Computed values

[HSE06] MoPd4 in I4/mmm: formation energy per atom = -0.10 eV atom⁻¹
[r²SCAN] Pd2Co3Ni2 in R3m, -3% biaxial strain in the (11-20) plane: magnetic moment per atom = 1.10 Bohr magnetons per atom
[PBEsol] Ag7Pb3 in C2/m, at 10 GPa: atomic volume = 18.2 A^3/atom
[PBEsol] BaSrW2O8 (barium strontium tungsten oxide) in I-4, No. 82: formation energy per atom = -2.70 eV atom⁻¹
[r²SCAN] PbHgS2 (lead mercury sulfide) in P3m1, No. 156: ρ = 7.279 g/cm³, mean nearest-neighbour distance = 2.618 Å, a-axis length = 4.181 Å, cell length c = 7.111 Å, avg. NN distance at the Pb site (6 neighbors) = 3.016 Å
[GW (G₀W₀@HSE06)] CB4Cl6O in R3m, at 1.5 GPa: calculated band gap = 7.09 eV
[r²SCAN] KLaSn2O6 in P4/mmm, +1.2% uniaxial strain along [100] (remark: doubtful): hole effective mass (harmonic mean over directions) = 1.998 m_0
[r²SCAN] Cu2SiSe4 in I-42m, No. 121, +2.4% biaxial strain in the (110) plane: a-axis length = 5.433 Å, cell length c = 10.70 Å, ρ = 4.958 g/cm³, mean nearest-neighbour distance = 2.319 Å, shortest Si nearest-neighbour distance = 2.289 Å, first-shell Si bond distance (max.) = 2.305 Å
[r²SCAN] V6CrGe in P-3: formation energy per atom = -0.18 eV atom⁻¹
[PBEsol] intermetallic CoNiAgCu in Pmm2, No. 25, +0.5% uniaxial strain along [001] (remark: doubtful: differences from other cells or methods may come from unequal k-meshes, smearings or other settings): magnetocrystalline anisotropy per atom (positive favours an easy axis over an easy plane) = 0.062 meV/atom, MAE per unit volume (positive for easy-axis anisotropy) = 0.807 MJ/m³
[LDA] GeIn4STe6 in P-3m1, No. 164, on the lattice of GeBi4STe6: calculated band gap = 0.00 eV
[PBEsol] AgSc2AsSe2 in I-4m2, No. 119, on the lattice of AgIn2AsSe2: C33 = 57.44 GPa, C44 = 9.07 GPa, VRH Poisson's ratio = 0.426, longitudinal wave velocity of the polycrystalline aggregate = 3.756 km/s, transverse acoustic velocity v_T in polycrystalline form = 1.350 km/s, Debye characteristic temperature from elastic data = 151.0 K
[PBEsol] intermetallic Ni5Cu3In4 in P3m1, No. 156, at 4 GPa: atomic volume = 13.4 A^3/atom
[HLE17] Be3HgS4 (beryllium mercury sulfide) in P-43m, No. 215, on the lattice of Be3HgSe4: CBM effective mass = 0.27 m_0
[PBEsol+DMFT] La2CoCuO6 (lanthanum cobalt copper oxide) in R-3, No. 148: largest screened d-shell local moment in the paramagnetic phase = 1.090 μ_B, max. d-shell μ_inst = 1.593 μ_B
[MACE-MPA-0 (machine-learned potential)] intermetallic AgPt3Cu2Al3 in Pmm2, No. 25: atomic volume = 17.2 A^3/atom
[HSEsol] Pd5Mg in P-62m: calculated band gap = 0.00 eV
[MACE-MPA-0 (machine-learned potential)] Pb2CuO2ClBr in I4mm, No. 107: bulk modulus K = 26 GPa
[AM05] cubic perovskite SrTaO3 in Pm-3m, No. 221, +4.5% biaxial strain in the (110) plane: D(E) averaged from about 0.2 eV below to about 0.2 eV above E_F = 0.242 states/eV per atom, strain energy E_s = 43.60 meV/atom, average of the two in-plane principal stresses (tension taken as positive) = 11.73 GPa
[LDA] As2O3 (arsenic trioxide) in R3m, No. 160, -1% uniaxial strain along [1-100] (remark: doubtful: it relaxed to a cell whose proportions differ from the given one's by over 8%): calculated band gap = 2.29 eV; vs experimental value: unstrained As2O3 (phase not stated): band gap 4.0 eV
[r2SCAN+rVV10] K2MnBr4 in I4/mmm, on the lattice of Rb2MnBr4: maximum atom-resolved spin moment = 4.611 μ_B
[PBEsol] YbNi2Ge2 (ytterbium nickel germanide) in I4/mmm, No. 139, +1.5% uniaxial strain along [001]: D(E) averaged from about 0.2 eV below to about 0.2 eV above E_F = 0.636 states/eV per atom, strain energy E_s = 1.274 meV/atom, longitudinal stress in uniaxial tension (+) or compression (−) = 1.551 GPa
[EAM (force field)] intermetallic PtPd2Al in Fmmm, No. 69, -1% uniaxial strain along [100] (remark: doubtful): atomic volume = 14.9 A^3/atom
[rVV10] YRu2GaC in Cmcm: calculated band gap = 0.00 eV